Computed values

We ran r2SCAN on Au diffusion along the Σ11 symmetric tilt grain boundary of fcc Ir with boundary plane (113) and tilt axis [1-10] (remark: this method missed its lab check) and found that its Em of the substitutional Au–Ir vacancy pair along [1-10] is 1.70 eV and its Em of the substitutional Au–Ir vacancy pair along [33-2] is 2.67 eV.